Computed values

elemental silicon (Si), In_Si–Au_Si, overall spin moment 1 μB when the defect charge is -1, 0 μB when it is -2
functional: HSE06 hybrid DFT
mass-weighted lattice relaxation ΔQ between the -1 and -2 charge states: 2.43 amu^½ Å
largest atomic displacement between the -1 and -2 charge states: 0.12 angstrom

indium gallium zinc oxide (InGaZnO4) in P2/m, P_O center, no cation disorder, O site with first shell of 3 In + 1 Zn at mean distance 2.12 Å, net spin moment 1 μB in charge state +6 and 0 μB in charge state +5
functional: r2SCAN meta-GGA
remark: it has rearranged away from the named sites; one charge is never the lowest (negative U); an unsure charge correction; one charge would lose its carrier to a band
mass-weighted lattice relaxation ΔQ between the +6 and +5 charge states: 4.51 amu^½ Å
largest atomic displacement between the +6 and +5 charge states: 0.41 angstrom

zinc-blende GaP in F-43m, Ru on Ga's site, net spin 0 μB at charge +1 and 1 μB at charge 0
functional: HISS
mass-weighted lattice relaxation ΔQ between the +1 and 0 charge states: 2.06 amu^½ Å
largest atomic displacement between the +1 and 0 charge states: 0.15 angstrom

4H-carborundum, Mo_Si center, at the k site of Si, total magnetic moment 2 μ_B for q = 0 and 3 μ_B for q = -1
functional: DD-r2SCAN
remark: the spin is unsure
mass-weighted lattice relaxation ΔQ between the 0 and -1 charge states: 0.79 amu^½ Å
largest atomic displacement between the 0 and -1 charge states: 0.06 angstrom

beta-gallia in C2/m, N_O center, O site with 3 Ga ligands, mean bond length 1.87 Å, net spin moment 0 μB when the charge is +1 and 1 μB when it is 0
functional: DD-r2SCAN
mass-weighted lattice relaxation ΔQ between the +1 and 0 charge states: 4.28 amu^½ Å
largest atomic displacement between the +1 and 0 charge states: 0.59 angstrom

monoclinic hafnium dioxide, V_O center, O site with 3 Hf ligands, mean bond length 2.08 Å, net spin moment 1 μB when the charge is +1 and 0 μB when it is 0, metastable geometry at charge 0
functional: HSE06 hybrid DFT
mass-weighted lattice relaxation ΔQ between the +1 and 0 charge states: 3.44 amu^½ Å
largest atomic displacement between the +1 and 0 charge states: 0.18 angstrom

wurtzite AlN in P63mc, vacancy of Al, net spin 2 μB at charge +1 and 3 μB at charge 0
functional: HSE06 hybrid DFT
remark: may be a broken-symmetry spin state
mass-weighted lattice relaxation ΔQ between the +1 and 0 charge states: 0.90 amu^½ Å
largest atomic displacement between the +1 and 0 charge states: 0.07 angstrom

beta-Si3N4 in P63/m, Os on Si's site, net spin 2 μB at charge +2 and 1 μB at charge +1
functional: DD-r2SCAN
remark: the spin is unsure
mass-weighted lattice relaxation ΔQ between the +2 and +1 charge states: 0.81 amu^½ Å
largest atomic displacement between the +2 and +1 charge states: 0.05 angstrom

alpha-aluminium oxide, Os_Al center, overall spin moment 1 μB when the defect charge is -2, 0 μB when it is -3
functional: r2SCAN meta-GGA
remark: one charge is never the lowest (negative U)
mass-weighted lattice relaxation ΔQ between the -2 and -3 charge states: 6.89 amu^½ Å
largest atomic displacement between the -2 and -3 charge states: 0.76 angstrom

model 2 of the a-SiO2/a-InGaZnO4 interface with a nearby oxygen vacancy, site in the amorphous InGaZnO4 film, 5.5 Å off interface 2, bonds to 3 gallium and 1 indium
functional: HSE06 hybrid DFT
remark: one site in one model; one charge is only metastable; the glass itself may hold the carrier; not converged with the cell's size; a lower structure may be missing; this method missed its lab check; includes rebonding
1D configuration coordinate offset ΔQ, charge states +2/0: 18.8 amu^½ Å

germanium (Ge), Mn_Ge center, overall spin moment 4 μB when the defect charge is -1, 5 μB when it is -2
functional: HISS
mass-weighted lattice relaxation ΔQ between the -1 and -2 charge states: 1.91 amu^½ Å
largest atomic displacement between the -1 and -2 charge states: 0.08 angstrom

gallium(III) nitride (GaN), Pb_Ga center, overall spin moment 0 μB when the defect charge is +1, 1 μB when it is 0
functional: HSE06 hybrid DFT
mass-weighted lattice relaxation ΔQ between the +1 and 0 charge states: 1.11 amu^½ Å
largest atomic displacement between the +1 and 0 charge states: 0.14 angstrom

monoclinic zirconium oxide in P21/c, W_Zr center, overall spin moment 2 μB when the defect charge is 0, 3 μB when it is -1
functional: HISS
mass-weighted lattice relaxation ΔQ between the 0 and -1 charge states: 3.63 amu^½ Å
largest atomic displacement between the 0 and -1 charge states: 0.36 angstrom

O dangling bond (one Hf back-bond) near the a-HfO2/1L-MoS2 interface, at a depth of 2.0 Å in amorphous HfO2 from interface 1
functional: HSE06+D3(BJ)
remark: one site in one model; this method missed its lab check; includes rebonding
1D configuration coordinate offset ΔQ, charge states +1/-1: 14.4 amu^½ Å

zincblende SiGe, Rh_Si center, atomically ordered alloy, net magnetization 0 μB/cell (q = +1), 1 μB/cell (q = 0)
functional: DD-r2SCAN
remark: the same atoms are lower as another defect
mass-weighted lattice relaxation ΔQ between the +1 and 0 charge states: 2.58 amu^½ Å
largest atomic displacement between the +1 and 0 charge states: 0.12 angstrom

quartz (silicon dioxide) in P3221, Zn_Si center, overall spin moment 0 μB when the defect charge is 0, 1 μB when it is -1
functional: HSE06 hybrid DFT
mass-weighted lattice relaxation ΔQ between the 0 and -1 charge states: 11.93 amu^½ Å
largest atomic displacement between the 0 and -1 charge states: 1.21 angstrom

interstitial H atom in the vicinity of the a-ZrO2/a-Al2O3 interface, host a-Al2O3, depth from interface 1: 0.6 Å, bonded neighbors: 1 O at q = +1, 2 Zr at q = -1
functional: HSE06 hybrid DFT
remark: one site in one model; this method missed its lab check; includes rebonding
1D configuration coordinate offset ΔQ, charge states +1/-1: 8.5 amu^½ Å

zinc-blende InP in F-43m, vacancy of P, net spin 1 μB at charge 0 and 0 μB at charge -1
functional: HISS
remark: one charge is never the lowest (negative U)
mass-weighted lattice relaxation ΔQ between the 0 and -1 charge states: 6.48 amu^½ Å
largest atomic displacement between the 0 and -1 charge states: 0.27 angstrom

cubic diamond (carbon), Ru_C center, overall spin moment 0 μB when the defect charge is 0, 1 μB when it is -1
functional: r2SCAN meta-GGA
remark: one charge would lose its carrier to a band
mass-weighted lattice relaxation ΔQ between the 0 and -1 charge states: 1.45 amu^½ Å
largest atomic displacement between the 0 and -1 charge states: 0.14 angstrom